- pre-reaction complex of the gas-phase ligand exchange MoOCl<sub>3</sub> + BH<sub>3</sub> → MoH(O)Cl<sub>2</sub> + BH<sub>2</sub>Cl, doublet: r2SCAN-D4//ωB97X-D3(BJ) (remark: not checked against measurements) enthalpy at 298 K relative to the separated reactants -89.3 kJ/mol
- the reactant complex of the gas-phase reaction MoH2Cp2 + SiH3OH → MoH(OSiH3)Cp2 + H2, singlet; second reactant: a molecular model of a lone silanol, in its smallest model; surface modeled: silica: PBE0-D3(BJ)//ωB97X-D3(BJ) (remark: not checked against measurements) enthalpy at 298 K relative to the separated reactants -37.2 kJ/mol